DFT results

Q: What does rev-vdW-DF2 give for adsorbed SiH3SiH2 on tetragonal WSi2(112) (Si termination, Si precoverage 14.5 nm⁻²) (1.24 nm² cell) (remark: an adsorbed state may be short-lived; the search may have missed a lower arrangement of the layer)?
A: The minimum Si(ads)-Si(surf) bond distance is 2.36 Å, the intra-adsorbate Si–H bond length is 1.50 Å and the Si–Si bond length in the adsorbate is 2.35 Å.

Q: What does rev-vdW-DF2 give for SiH3SiH2SiH2 adsorbed on Si-terminated PtSi(011) (axes b < a < c) precovered with 3.8 CH2CHCH2 per nm² (1.58 nm² cell)?
A: The minimum Si(ads)-Si(surf) bond distance is 2.37 Å, the longest intra-adsorbate Si-H bond length is 1.50 Å and the Si–Si bond length in the adsorbate is 2.35 Å.